DFT results

compound; case; functional; remark; result
one manganese atom on an unsupported GaS monolayer with one sulfur vacancy on the upper side; binding site reached from above the sheet; r²SCAN+rVV10; this method missed its lab check; signed height from the midplane of the layer, positive above 2.70 Å
one Fe atom on a substrate-free 1H-WS2 single layer with an isolated S vacancy in the upper atomic plane of S; at the saddle point for penetration through the sheet; r²SCAN+rVV10; -; "signed height from the midplane of the layer, positive above -0.26 Å; net Bader charge of Fe 0.38 e; Hirshfeld-partitioned spin magnetization on Fe 1.67 μ_B; spin moment of the whole cell (N↑ − N↓) 2 μ_B; shortest iron–tungsten distance 2.20 Å; shortest iron–sulfur distance 2.25 Å"
one Ag atom on a substrate-free 1H-WSe2 single layer with an isolated Se vacancy in the upper atomic plane of Se; at the saddle point for penetration through the sheet; r²SCAN+rVV10; -; "signed height from the midplane of the layer, positive above -1.54 Å; net Bader charge of Ag -0.02 e; Hirshfeld-partitioned spin magnetization on Ag 0.05 μ_B; spin moment of the whole cell (N↑ − N↓) 1 μ_B; shortest silver–selenium distance 2.34 Å; shortest silver–tungsten distance 2.52 Å"
Ta adatom on free-standing 1L 1H-WSe2 with a V_W + 3V_Se defect complex of adjacent sites, cut from the upper face; at the saddle point for penetration through the sheet; r²SCAN+rVV10; -; "signed height from the midplane of the layer, positive above 0.24 Å; net Bader charge of Ta 1.25 e; Hirshfeld-partitioned spin magnetization on Ta 0.08 μ_B; spin moment of the whole cell (N↑ − N↓) 1 μ_B; shortest tantalum–selenium distance 2.54 Å; shortest tantalum–tungsten distance 2.73 Å"
one rhodium atom on an unsupported GaSe monolayer with one selenium vacancy on the upper side; as adsorbed, bottom-side approach; r²SCAN+rVV10; this method missed its lab check; signed height from the midplane of the layer, positive above -2.99 Å
Ag adatom on free-standing 1L 1H-MoSe2 with a V_Mo + 3V_Se defect complex of adjacent sites, cut from the upper face; as adsorbed, bottom-side approach; r²SCAN+rVV10; this method missed its lab check; signed height from the midplane of the layer, positive above -2.02 Å
single W atom on freestanding monolayer 1H-TaS2 with an O_S substitutional defect in the upper face; as adsorbed, bottom-side approach; rev-vdW-DF2; the same calculation in r2SCAN+rVV10 missed its lab check; signed height from the midplane of the layer, positive above -1.76 Å
one Sr atom on free-standing monolayer h-BN with a 21.8° tilt boundary of pentagons and heptagons, with B-B bonds; at the transition state for passing through; r²SCAN+rVV10; -; "signed height from the midplane of the layer, positive above 0.16 Å; net Bader charge of Sr 1.45 e; Hirshfeld-partitioned spin magnetization on Sr 0.11 μ_B; spin moment of the whole cell (N↑ − N↓) 0 μ_B; shortest strontium–nitrogen distance 2.20 Å; shortest strontium–boron distance 2.38 Å"